Calculated properties

wurtzite ZnO (P63mc), S on O's site next to a vacancy of Zn, charge -1, spin 1/2, about Cs symmetry, nucleus: Zn with 4 O at 1.90 to 2.03 Å, 4.14 Å from the atom with the most spin, mean of 2 alike
functional: r2SCAN on HSE06 geometries
remark: this charge is never the stable one; the isotropic part lacks core polarization
isotropic ⁶⁷Zn hyperfine coupling a: -4.78 MHz
axial ⁶⁷Zn hyperfine coupling b (A∥ = a + 2b): -0.58 MHz

aqueous cleavage of the Si-O bond of Si(SiH3)3-OH (a cluster model of silicon) by F⁻, 3 added explicit waters, c(etchant) = 1 mol/L, along the associative path
functional: r2SCAN-D4/SMD//B3LYP-D4
remark: this method missed its lab check; the change with temperature is unreliable; rough, as its top isn't a saddle
log10 of the Eyring rate per bond in s⁻¹ (80 °C, 1 mol/L of etchant): -0.4

cyclo[C(O)CCH2CHCCCH2CH2]* → cyclo[CCCH2CH2CCCH2CH]* + O* on Ir(100)
functional: optB88-vdW//rev-vdW-DF2
remark: not checked against measurements
reaction energy (each species adsorbed separately): 0.07 eV

sublimation 1/2 Hf2(C8H20N2Si)4(s) → HfC16H40N4Si2(g) (C8H20N2Si has SMILES CC(C)[N-][Si](C)(C)[N-]C(C)C), molecular crystal, space group P21/c, Z = 4 in the primitive cell, hypothetical structure based on the Zr analogue
functional: r2SCAN+rVV10//rev-vdW-DF2
remark: the same calculation in rev-vdW-DF2 missed its lab check on differences between like compounds
static sublimation energy (no vibrations): 189.9 kJ/mol
sublimation enthalpy at 298 K (estimated as the static energy minus 2RT): 184.9 kJ/mol